Relaxed structures from a DFT study of interstitial H near the interface of amorphous Al2O3 on monolayer MoS2

They can include metastable forms and reference structures, such as a clean host or a free molecule. Learned potentials proposed many of the starting structures, and made any amorphous part.

A periodic cell (Al60H9Mo16O94S32, charge +1), relaxed in HSE06+D3(BJ):
211
Lattice="12.6898 0 0 0 10.9897 0 0 0 19.6064" pbc="T T T"
S 3.572 1.69 1.548
S 6.74 1.688 1.549
S 5.151 4.431 1.55
S 0.396 7.18 1.536
S 3.577 7.17 1.546
S 0.37 1.703 1.611
S 9.909 1.687 1.561
S 1.972 4.431 1.572
S 8.322 4.434 1.55
S 11.503 4.435 1.55
S 6.737 7.177 1.557
S 9.901 7.189 1.553
S 1.995 9.92 1.564
S 5.161 9.923 1.55
S 8.322 9.927 1.556
S 11.469 9.931 1.57
Mo 1.987 0.778 3.087
Mo 5.154 0.769 3.085
Mo 8.318 0.771 3.092
Mo 11.486 0.767 3.111
Mo 0.39 3.537 3.121
Mo 3.568 3.516 3.095
Mo 6.736 3.517 3.092
Mo 9.912 3.528 3.091
Mo 1.984 6.269 3.084
Mo 5.153 6.256 3.094
Mo 8.322 6.261 3.091
Mo 11.5 6.271 3.077
Mo 0.381 9.005 3.08
Mo 3.583 8.997 3.086
Mo 6.742 9.011 3.096
Mo 9.902 9.015 3.104
S 0.397 1.689 4.64
S 3.574 1.679 4.617
S 6.733 1.686 4.63
S 9.899 1.698 4.626
S 5.152 4.426 4.634
S 8.323 4.43 4.631
S 1.989 4.451 4.638
S 11.488 4.466 4.62
S 0.396 7.18 4.617
S 3.568 7.173 4.63
S 6.737 7.176 4.633
S 9.914 7.178 4.624
S 1.976 9.912 4.581
S 5.153 9.929 4.628
S 8.317 9.933 4.639
S 11.499 9.92 4.638
H 2.044 10.605 6.555
H 8.401 6.857 6.771
H 9.228 2.066 7.104
H 3.265 2.338 7.306
O 2.291 2.635 7.34
O 11.378 3.538 7.359
O 2.309 10.871 7.447
O 11.654 6.61 7.675
O 8.544 6.874 7.726
O 12.399 0.629 7.836
O 4.739 2.034 7.764
O 0.768 8.862 7.81
O 9.566 1.637 7.894
O 10.492 9.206 7.891
O 6.661 4.557 8.034
O 1.09 5.347 8.047
O 3.879 4.788 8.103
Al 12.027 4.912 8.118
Al 1.411 1.307 8.194
Al 10.227 7.433 8.244
Al 11.38 2.075 8.253
Al 0.849 7.139 8.309
O 2.758 7.569 8.32
Al 12.154 9.905 8.268
Al 5.271 3.593 8.402
Al 2.231 4.06 8.447
H 9.891 9.746 8.449
O 4.57 9.879 8.43
Al 2.615 9.377 8.473
Al 7.128 6.065 8.642
O 5.641 7.135 8.587
Al 5.182 0.612 8.681
Al 3.991 6.407 8.77
O 6.855 1.067 9.088
O 0.486 2.723 9.153
Al 8.569 1.382 9.365
Al 5.559 8.723 9.379
O 2.4 1.106 9.642
O 11.593 4.863 9.851
O 10.124 7.233 9.934
O 10.926 1.911 10.008
O 0.267 7.319 9.987
O 12.081 9.897 10.015
O 9.387 10.93 10.014
O 2.611 3.75 10.136
O 5.261 3.359 10.187
O 6.933 9.332 10.229
O 2.195 9.654 10.215
O 7.626 6.205 10.331
O 4.896 0.529 10.487
O 3.727 6.144 10.516
Al 1.603 2.358 10.629
O 8.065 2.535 10.62
Al 11.761 3.331 10.716
Al 11.331 0.297 10.834
Al 6.237 1.907 10.85
Al 11.572 6.43 10.791
Al 3.158 0.159 10.947
O 4.683 8.557 10.889
Al 0.647 8.83 10.919
Al 4.001 4.423 11.094
Al 8.278 10.094 11.077
O 0.268 0.89 11.372
Al 8.956 7.159 11.371
Al 3.47 7.532 11.636
Al 5.662 9.954 11.739
O 0.495 3.233 11.816
Al 6.853 5.616 11.796
O 9.214 8.85 11.866
O 7.103 0.175 11.963
O 10.552 3.577 12.029
O 2.647 1.676 12.122
Al 8.851 3.123 12.055
O 10.278 6.259 12.126
O 1.807 7.917 12.117
O 12.601 5.694 12.229
O 5.335 4.952 12.267
O 12.101 8.406 12.29
O 3.94 10.356 12.404
O 10.666 10.848 12.454
O 5.918 2.269 12.604
O 2.894 4.366 12.617
O 7.726 4.316 12.663
O 7.759 6.795 12.753
Al 0.803 1.54 12.909
Al 1.026 4.422 13.079
Al 10.963 4.961 13.108
Al 0.511 7.149 13.12
Al 10.631 9.132 13.066
O 8.855 1.803 13.183
O 6.232 9.026 13.169
O 4.048 7.119 13.308
Al 7.12 1.248 13.603
Al 3.229 2.705 13.601
Al 10.35 1.055 13.686
Al 6.109 3.805 13.672
O 1.448 0.036 13.773
Al 3.182 10.829 13.857
O 12.028 1.552 14.042
Al 3.419 5.579 13.994
O 1.498 2.855 14.111
Al 8.126 5.721 14.111
O 1.593 5.872 14.104
Al 4.938 8.398 14.148
O 12.206 4.346 14.287
O 9.654 4.804 14.305
O 4.36 3.877 14.459
O 9.485 8.635 14.462
O 3.769 1.297 14.637
O 12.128 7.133 14.627
Al 7.511 9.142 14.736
O 6.906 2.612 14.799
O 6.573 5.239 14.788
O 11.729 9.731 14.8
O 6.98 10.902 14.772
O 3.682 9.492 14.904
Al 0.279 10.928 15.064
O 9.811 0.42 15.18
Al 12.603 2.822 15.363
O 6.054 8.244 15.474
Al 0.07 5.633 15.649
O 8.477 6.559 15.715
Al 10.131 7.13 15.748
O 3.661 5.849 15.788
Al 12.564 8.353 15.943
Al 9.927 4.346 16.025
Al 10.04 9.792 15.998
O 1.153 9.611 16.137
O 0.505 1.276 16.223
O 10.816 2.813 16.193
Al 4.445 4.322 16.229
Al 4.104 1.429 16.39
O 11.025 5.677 16.376
O 8.266 9.623 16.403
O 0.692 4.103 16.452
Al 2.885 9.518 16.473
Al 7.088 0.017 16.616
Al 9.874 1.386 16.648
Al 7.048 2.745 16.562
Al 7.107 5.497 16.581
O 0.987 6.989 16.583
O 10.931 8.357 16.722
O 3.377 3.004 16.792
O 8.357 4.125 16.766
O 5.759 1.306 16.854
O 5.93 4.073 17.027
O 8.186 1.431 17.107
Al 2.658 6.605 17.08
O 3.013 0.193 17.163
Al 5.588 8.072 17.16
O 3.65 8.135 17.28
O 10.6 10.975 17.435
Al 1.991 3.817 17.588
O 6.326 6.64 17.645
Al 1.371 0.788 17.652
O 5.973 9.775 17.666
H 11.364 10.833 18.021
O 2.639 5.282 18.173
H 5.488 10.2 18.377
O 1.544 2.359 18.533
O 0.349 10.817 18.639
H 0.633 10.088 19.185
H 1.018 2.366 19.348

A periodic cell (Al60H9Mo16O94S32, charge +1), relaxed in HSE06+D3(BJ):
211
Lattice="12.6898 0 0 0 10.9897 0 0 0 19.6064" pbc="T T T"
S 3.088 2.316 1.509
S 6.248 2.313 1.499
S 9.42 2.309 1.506
S 1.486 5.062 1.53
S 4.659 5.06 1.502
S 7.828 5.062 1.492
S 11.016 5.066 1.504
S 3.086 7.803 1.506
S 6.245 7.807 1.507
S 9.415 7.822 1.498
S 12.601 7.814 1.492
S 1.516 10.548 1.529
S 4.669 10.55 1.51
S 7.833 10.554 1.505
S 10.99 10.559 1.515
S 12.58 2.331 1.564
Mo 1.503 1.406 3.049
Mo 4.669 1.397 3.043
Mo 7.828 1.396 3.041
Mo 6.247 4.145 3.04
Mo 9.414 4.152 3.03
Mo 1.495 6.9 3.043
Mo 4.665 6.885 3.048
Mo 7.835 6.891 3.034
Mo 11.009 6.91 3.029
Mo 6.255 9.638 3.048
Mo 12.584 9.639 3.037
Mo 11.001 1.393 3.058
Mo 3.082 4.146 3.052
Mo 12.595 4.162 3.075
Mo 3.096 9.626 3.052
Mo 9.417 9.647 3.051
S 1.488 10.543 4.55
S 3.093 2.31 4.576
S 6.248 2.315 4.581
S 9.41 2.32 4.575
S 12.598 2.315 4.595
S 1.501 5.078 4.595
S 4.668 5.055 4.587
S 7.833 5.062 4.574
S 10.988 5.095 4.553
S 3.082 7.799 4.591
S 6.254 7.803 4.583
S 9.421 7.812 4.571
S 12.594 7.815 4.575
S 4.673 10.556 4.588
S 7.832 10.559 4.589
S 11.009 10.553 4.588
H 1.722 0.223 6.555
H 10.419 4.373 6.741
H 8.102 7.57 6.815
H 8.976 2.109 7.075
H 2.98 2.966 7.324
O 2.037 0.521 7.419
O 2.003 3.272 7.351
O 11.081 4.203 7.416
O 10.292 9.757 7.687
O 12.097 1.248 7.834
O 4.453 2.683 7.783
O 11.38 7.191 7.753
O 8.262 7.504 7.764
O 0.494 9.535 7.885
O 9.306 2.305 7.955
O 6.387 5.202 8.061
O 3.615 5.438 8.121
O 0.838 5.986 8.098
Al 1.104 1.916 8.159
Al 11.732 10.489 8.25
Al 11.815 5.58 8.29
Al 0.541 7.805 8.339
O 2.464 8.214 8.341
Al 9.963 8.18 8.251
Al 11.122 2.644 8.364
Al 5.002 4.238 8.427
Al 1.998 4.705 8.441
Al 2.269 10.021 8.493
O 4.278 10.532 8.454
O 5.346 7.78 8.624
Al 4.902 1.254 8.696
Al 6.851 6.718 8.664
Al 3.697 7.061 8.8
O 6.572 1.71 9.123
O 0.086 3.381 9.075
Al 8.283 2.05 9.443
Al 5.243 9.372 9.409
O 2.01 1.75 9.649
O 11.245 5.489 9.938
O 9.809 7.886 9.957
O 12.647 7.948 10.023
O 11.74 10.547 10.031
O 10.551 2.603 10.053
O 2.264 4.368 10.137
O 9.075 0.677 10.218
O 4.935 4.016 10.21
O 1.88 10.307 10.246
O 6.593 9.99 10.293
O 7.302 6.843 10.37
O 4.553 1.217 10.486
O 3.384 6.78 10.536
Al 1.206 3 10.619
O 7.717 3.216 10.669
Al 11.352 3.982 10.839
Al 11.228 7.116 10.842
Al 2.826 0.824 10.95
Al 10.917 0.901 10.866
Al 5.896 2.558 10.885
O 4.352 9.191 10.916
Al 0.304 9.489 10.923
Al 3.656 5.06 11.111
Al 7.935 10.748 11.142
O 12.548 1.588 11.374
Al 8.618 7.811 11.382
Al 3.124 8.177 11.653
O 0.147 3.904 11.823
Al 6.51 6.265 11.829
Al 5.326 10.581 11.778
O 8.865 9.492 11.918
O 6.735 0.822 12.018
O 2.272 2.313 12.127
Al 8.479 3.769 12.128
O 10.176 4.229 12.132
O 1.469 8.579 12.145
O 9.927 6.917 12.166
O 4.987 5.599 12.294
O 12.249 6.346 12.272
O 11.751 9.03 12.304
O 3.614 0.034 12.414
O 10.356 0.475 12.534
O 5.561 2.923 12.638
O 2.548 5 12.628
O 7.367 4.969 12.728
O 7.41 7.445 12.788
Al 0.444 2.179 12.919
Al 0.679 5.074 13.104
Al 0.181 7.8 13.146
Al 10.287 9.75 13.108
O 8.497 2.429 13.23
Al 10.608 5.643 13.169
O 5.887 9.662 13.216
O 3.704 7.759 13.328
Al 6.753 1.887 13.643
Al 2.873 3.345 13.609
Al 9.999 1.687 13.727
Al 5.752 4.456 13.706
O 1.089 0.669 13.778
Al 2.828 0.477 13.861
Al 3.08 6.217 14.011
O 11.675 2.202 14.07
O 1.141 3.499 14.122
O 1.261 6.514 14.123
Al 7.758 6.384 14.158
Al 4.588 9.029 14.183
O 11.855 5.001 14.326
O 9.297 5.488 14.361
O 4 4.517 14.483
O 9.143 9.258 14.517
O 3.406 1.936 14.651
O 11.802 7.78 14.655
O 6.625 0.553 14.816
O 6.544 3.257 14.835
O 6.205 5.89 14.835
Al 7.154 9.782 14.779
O 11.384 10.367 14.849
O 3.323 10.13 14.915
Al 12.618 0.583 15.081
O 9.464 1.061 15.227
Al 12.251 3.47 15.385
O 5.696 8.886 15.518
Al 12.404 6.283 15.687
O 3.317 6.497 15.81
O 8.098 7.214 15.777
Al 9.751 7.784 15.808
Al 12.212 8.998 15.973
Al 9.693 10.438 16.045
Al 9.57 4.998 16.07
O 0.159 1.921 16.237
O 10.459 3.463 16.227
O 0.804 10.261 16.177
Al 4.091 4.965 16.253
Al 3.75 2.071 16.403
O 10.668 6.334 16.418
O 7.915 10.265 16.444
O 0.337 4.748 16.481
Al 2.539 10.16 16.49
Al 6.689 3.389 16.598
Al 6.743 6.141 16.628
O 0.639 7.633 16.62
Al 6.734 0.66 16.656
Al 9.518 2.035 16.688
O 3.022 3.643 16.811
O 7.998 4.771 16.808
O 10.584 9.002 16.77
O 5.401 1.947 16.884
O 7.829 2.077 17.145
O 5.569 4.714 17.068
Al 2.313 7.245 17.103
O 2.666 0.833 17.183
Al 5.232 8.715 17.202
O 3.298 8.781 17.307
O 10.238 0.638 17.488
Al 1.64 4.453 17.609
Al 1.02 1.419 17.66
O 5.959 7.282 17.697
O 5.621 10.419 17.707
H 11.021 0.513 18.053
O 2.296 5.917 18.193
H 5.114 10.853 18.398
O 1.183 2.991 18.544
O 12.678 0.482 18.668
H 0.219 10.628 19.047
H 0.622 3.004 19.335

A periodic cell (Al60H9Mo16O94S32, net moment 1 μB), relaxed in HSE06+D3(BJ):
211
Lattice="12.6898 0 0 0 10.9897 0 0 0 19.6064" pbc="T T T"
S 3.378 1.937 1.533
S 6.54 1.948 1.519
S 9.711 1.958 1.542
S 1.763 4.659 1.532
S 4.951 4.689 1.517
S 8.127 4.697 1.523
S 3.396 7.449 1.502
S 6.543 7.445 1.521
S 9.716 7.449 1.547
S 4.956 10.182 1.532
S 8.125 10.19 1.53
S 0.174 1.969 1.596
S 11.302 4.714 1.563
S 0.189 7.447 1.589
S 1.789 10.174 1.592
S 11.281 10.193 1.563
Mo 1.833 6.502 3.008
Mo 1.789 1.044 3.084
Mo 4.961 1.028 3.063
Mo 8.116 1.034 3.065
Mo 11.283 1.037 3.094
Mo 0.181 3.796 3.12
Mo 3.371 3.769 3.064
Mo 6.537 3.779 3.06
Mo 9.706 3.795 3.08
Mo 4.96 6.522 3.056
Mo 8.113 6.526 3.061
Mo 11.275 6.537 3.115
Mo 0.16 9.287 3.119
Mo 3.386 9.26 3.085
Mo 6.543 9.273 3.07
Mo 9.695 9.286 3.088
S 3.39 1.945 4.597
S 0.196 1.95 4.634
S 6.535 1.952 4.603
S 9.686 1.962 4.606
S 1.798 4.713 4.61
S 4.954 4.691 4.596
S 8.108 4.698 4.607
S 11.275 4.706 4.632
S 3.371 7.421 4.601
S 6.53 7.438 4.604
S 9.666 7.448 4.612
S 1.789 10.189 4.585
S 4.965 10.193 4.613
S 8.109 10.201 4.618
S 11.264 10.222 4.633
S 0.05 7.528 4.79
H 11.91 8.01 5.78
H 2.063 10.56 6.601
H 8.458 6.862 6.777
H 9.17 1.857 7.045
H 3.292 2.241 7.333
O 11.487 3.424 7.318
O 2.327 2.544 7.379
O 2.368 10.807 7.485
O 10.702 9.011 7.608
O 11.746 6.479 7.692
O 8.613 6.797 7.727
O 12.443 0.549 7.836
O 4.801 1.952 7.788
O 9.559 1.549 7.866
O 0.852 8.792 7.862
O 6.715 4.479 8.022
O 3.938 4.7 8.124
Al 12.104 4.792 8.125
O 1.167 5.253 8.083
Al 1.428 1.22 8.243
Al 11.355 1.951 8.177
Al 10.331 7.447 8.201
Al 12.107 9.782 8.228
Al 0.881 7.047 8.331
O 2.819 7.481 8.345
Al 5.332 3.516 8.415
O 4.636 9.804 8.44
Al 2.291 3.967 8.486
Al 2.614 9.285 8.487
Al 7.207 5.989 8.62
O 5.702 7.051 8.599
Al 5.244 0.525 8.699
Al 4.05 6.323 8.786
O 6.915 0.987 9.125
O 0.568 2.671 9.211
Al 8.637 1.314 9.393
Al 5.607 8.642 9.385
O 2.438 1.021 9.68
O 10.946 1.844 9.931
O 11.652 4.743 9.851
O 10.192 7.144 9.902
O 0.317 7.227 10.012
O 12.107 9.819 10.005
O 5.337 3.298 10.204
O 2.705 3.667 10.169
O 2.241 9.57 10.245
O 9.445 10.933 10.155
O 7.685 6.111 10.319
O 6.968 9.264 10.255
O 4.944 0.455 10.506
O 3.788 6.069 10.537
O 8.11 2.485 10.627
Al 1.685 2.296 10.659
Al 11.858 3.189 10.678
Al 11.3 0.205 10.806
Al 11.61 6.314 10.754
Al 6.297 1.835 10.858
O 4.727 8.483 10.898
Al 0.661 8.762 10.913
Al 3.211 0.062 10.957
Al 4.076 4.357 11.115
Al 8.319 10.017 11.093
Al 9.02 7.067 11.326
O 0.226 0.859 11.38
Al 3.503 7.468 11.64
Al 5.714 9.875 11.743
O 0.571 3.169 11.835
Al 6.92 5.529 11.787
O 9.257 8.754 11.851
O 7.144 0.098 11.99
O 10.635 3.452 12.02
O 2.686 1.585 12.149
Al 8.921 3.044 12.055
O 10.322 6.144 12.094
O 1.843 7.843 12.13
O 12.646 5.618 12.241
O 5.4 4.883 12.288
O 12.141 8.344 12.314
O 3.992 10.271 12.424
O 10.719 10.757 12.485
O 5.964 2.198 12.615
O 2.952 4.297 12.64
O 7.79 4.234 12.669
O 7.823 6.713 12.737
Al 0.825 1.469 12.908
Al 10.649 9.047 13.041
Al 1.079 4.354 13.091
Al 11.025 4.857 13.082
Al 0.541 7.083 13.12
O 8.904 1.727 13.19
O 6.288 8.947 13.178
O 4.088 7.054 13.319
Al 7.169 1.172 13.607
Al 3.271 2.632 13.618
Al 10.398 0.975 13.692
Al 6.164 3.732 13.678
O 1.481 10.949 13.772
Al 3.217 10.76 13.862
Al 3.465 5.513 14.005
O 12.072 1.478 14.067
O 1.545 2.782 14.13
Al 8.191 5.64 14.093
O 1.635 5.802 14.124
Al 4.982 8.334 14.152
O 12.257 4.271 14.295
O 9.719 4.718 14.294
O 4.414 3.799 14.475
O 9.537 8.568 14.459
O 12.167 7.069 14.645
O 3.805 1.221 14.656
Al 7.557 9.07 14.738
O 6.957 2.536 14.807
O 6.638 5.166 14.789
O 7.022 10.83 14.783
O 3.732 9.431 14.919
O 11.777 9.671 14.868
Al 0.328 10.865 15.078
O 9.847 0.352 15.189
Al 12.658 2.754 15.369
O 6.098 8.173 15.48
Al 0.125 5.566 15.649
O 8.547 6.48 15.7
Al 10.202 7.053 15.735
O 3.715 5.778 15.797
Al 9.984 4.272 16.018
Al 12.61 8.295 15.965
Al 10.097 9.72 16.003
O 0.569 1.213 16.232
O 10.869 2.74 16.208
Al 4.497 4.249 16.238
O 1.215 9.543 16.154
Al 4.151 1.355 16.403
O 11.082 5.598 16.38
O 8.313 9.547 16.405
O 0.745 4.038 16.461
Al 2.941 9.451 16.489
Al 7.1 2.674 16.567
Al 7.172 5.427 16.571
O 1.038 6.922 16.595
Al 7.139 10.933 16.621
Al 9.919 1.315 16.655
O 10.971 8.274 16.741
O 3.43 2.932 16.812
O 8.414 4.051 16.764
O 5.807 1.233 16.865
O 5.986 4.006 17.032
O 8.232 1.36 17.119
Al 2.71 6.537 17.086
O 3.064 0.124 17.193
Al 5.646 7.998 17.166
O 3.707 8.063 17.29
O 10.629 10.904 17.453
Al 2.042 3.748 17.595
O 6.396 6.57 17.643
Al 1.417 0.724 17.664
O 6.026 9.701 17.681
H 11.413 10.773 18.017
O 2.698 5.212 18.178
H 5.529 10.132 18.381
O 1.578 2.296 18.545
O 0.346 10.763 18.608
H 0.609 10.106 19.248
H 0.993 2.332 19.32

A periodic cell (Al60H9Mo16O94S32, charge -1), relaxed in HSE06+D3(BJ):
211
Lattice="12.6898 0 0 0 10.9897 0 0 0 19.6064" pbc="T T T"
S 3.569 7.397 1.443
S 3.506 1.859 1.512
S 6.683 1.884 1.508
S 9.854 1.897 1.539
S 1.9 4.582 1.476
S 5.1 4.622 1.491
S 8.274 4.637 1.513
S 0.304 7.399 1.549
S 6.695 7.386 1.504
S 5.107 10.127 1.506
S 8.271 10.13 1.523
S 0.305 1.888 1.596
S 11.442 4.658 1.553
S 9.863 7.389 1.55
S 1.909 10.098 1.58
S 11.419 10.117 1.577
Mo 1.981 6.466 2.899
Mo 5.098 0.966 3.046
Mo 3.507 3.706 3.023
Mo 6.679 3.717 3.042
Mo 5.099 6.461 3.023
Mo 3.543 9.179 3.04
Mo 1.924 0.97 3.074
Mo 8.255 0.973 3.057
Mo 11.419 0.972 3.094
Mo 0.33 3.733 3.087
Mo 9.847 3.738 3.073
Mo 8.251 6.464 3.053
Mo 11.431 6.491 3.123
Mo 0.285 9.188 3.138
Mo 6.684 9.216 3.053
Mo 9.827 9.223 3.092
S 1.937 4.707 4.544
S 0.34 1.894 4.619
S 3.52 1.892 4.577
S 6.669 1.894 4.589
S 9.826 1.904 4.6
S 5.082 4.631 4.561
S 8.246 4.637 4.597
S 11.434 4.643 4.614
S 3.475 7.345 4.552
S 6.657 7.378 4.587
S 9.8 7.383 4.612
S 1.948 10.103 4.572
S 5.096 10.123 4.585
S 8.238 10.142 4.613
S 11.398 10.152 4.639
S 0.134 7.487 4.878
H 11.865 8.029 5.715
H 2.058 10.632 6.604
H 8.421 6.902 6.796
H 8.954 1.599 6.95
H 3.228 2.243 7.339
O 11.443 3.423 7.316
O 2.274 2.565 7.398
O 2.269 10.847 7.526
O 8.578 6.823 7.745
O 10.618 9.03 7.726
O 12.341 0.573 7.85
O 9.411 1.49 7.784
O 4.769 2.003 7.816
O 11.701 6.447 7.761
O 0.77 8.805 7.916
O 6.711 4.517 8.033
Al 11.169 1.927 8.07
O 3.949 4.768 8.073
O 1.131 5.263 8.094
Al 12.076 4.742 8.193
Al 10.293 7.434 8.238
Al 1.317 1.274 8.278
Al 0.792 7.047 8.338
Al 12.037 9.808 8.275
Al 5.327 3.563 8.416
Al 2.325 4.037 8.418
O 2.77 7.519 8.354
O 4.621 9.87 8.42
Al 2.51 9.31 8.494
Al 7.176 6.029 8.635
O 5.678 7.102 8.589
Al 5.234 0.573 8.703
Al 4.028 6.382 8.768
O 6.894 1.044 9.16
O 0.518 2.686 9.267
Al 8.644 1.37 9.423
Al 5.565 8.698 9.36
O 2.327 1.056 9.721
O 10.723 1.868 9.809
O 11.626 4.656 9.915
O 10.156 7.095 9.935
O 0.254 7.219 10.038
O 2.747 3.748 10.102
O 12.074 9.881 10.067
O 5.343 3.373 10.217
O 9.362 10.923 10.184
O 7.627 6.138 10.345
O 6.91 9.299 10.265
O 2.172 9.603 10.257
O 4.889 0.518 10.502
O 3.789 6.114 10.525
Al 1.736 2.446 10.645
O 8.077 2.516 10.667
Al 11.858 2.999 10.696
Al 11.115 0.207 10.806
Al 11.573 6.237 10.767
Al 3.164 0.099 10.944
Al 6.272 1.878 10.87
O 4.663 8.545 10.861
Al 0.597 8.755 10.93
Al 4.082 4.413 11.118
Al 8.247 10.014 11.133
Al 8.992 7.049 11.348
O 12.527 1.142 11.405
Al 3.461 7.517 11.613
Al 5.653 9.908 11.736
O 0.619 3.257 11.838
Al 6.883 5.547 11.82
O 9.21 8.743 11.858
O 7.083 0.127 12.005
O 2.606 1.616 12.131
Al 8.896 3.063 12.091
O 10.634 3.38 12.066
O 10.275 6.095 12.116
O 1.801 7.863 12.124
O 5.356 4.928 12.344
O 12.611 5.644 12.283
O 12.106 8.373 12.36
O 3.935 10.305 12.403
O 10.612 10.751 12.522
O 5.902 2.234 12.632
O 2.95 4.302 12.619
O 7.753 4.25 12.687
O 7.799 6.724 12.766
Al 0.74 1.563 12.88
Al 1.077 4.403 13.118
Al 11.007 4.819 13.096
Al 0.521 7.105 13.144
Al 10.595 9.048 13.057
O 8.843 1.741 13.218
O 6.246 8.974 13.164
O 4.07 7.099 13.26
Al 7.111 1.196 13.619
Al 3.236 2.661 13.637
Al 10.348 1.003 13.709
Al 6.095 3.753 13.737
O 1.395 10.984 13.691
Al 3.136 10.767 13.833
Al 3.519 5.529 13.961
O 12.024 1.506 14.1
O 1.509 2.811 14.146
Al 8.176 5.627 14.102
O 1.66 5.824 14.124
Al 4.951 8.345 14.143
O 12.243 4.299 14.333
O 9.69 4.682 14.309
O 4.341 3.835 14.539
O 9.505 8.565 14.48
O 3.76 1.214 14.621
O 12.187 7.095 14.682
Al 7.527 9.092 14.745
O 6.896 2.544 14.829
O 6.619 5.181 14.792
O 6.992 10.845 14.793
O 3.689 9.444 14.886
O 11.726 9.705 14.903
Al 0.285 10.9 15.048
O 9.811 0.389 15.219
Al 12.617 2.772 15.399
O 6.071 8.206 15.475
Al 0.08 5.585 15.685
O 3.806 5.94 15.694
O 8.519 6.465 15.717
Al 10.145 7.086 15.781
Al 9.925 4.294 16.048
Al 12.586 8.322 15.986
Al 10.081 9.756 16.021
O 1.208 9.547 16.081
O 0.554 1.222 16.233
O 10.832 2.77 16.253
Al 4.13 1.347 16.363
Al 4.323 4.355 16.41
O 11.035 5.624 16.393
O 8.294 9.564 16.41
O 0.692 4.058 16.514
Al 2.921 9.472 16.468
Al 7.022 2.688 16.589
Al 7.099 5.424 16.569
O 1.031 6.915 16.645
Al 7.113 10.948 16.635
Al 9.877 1.344 16.689
O 3.353 2.864 16.771
O 8.347 4.057 16.783
O 10.947 8.298 16.765
O 5.771 1.234 16.866
O 5.897 4.024 17.027
Al 2.744 6.581 16.974
O 8.185 1.381 17.14
O 3.047 0.123 17.168
Al 5.621 8.021 17.163
O 3.689 8.102 17.284
O 10.6 10.931 17.478
Al 2.014 3.687 17.579
O 6.349 6.584 17.637
Al 1.409 0.717 17.66
O 6.011 9.713 17.69
O 2.981 5.096 17.867
H 11.38 10.783 18.042
H 5.561 10.114 18.438
O 1.556 2.279 18.561
O 0.37 10.681 18.552
H 0.625 10.202 19.34
H 1.01 2.295 19.371
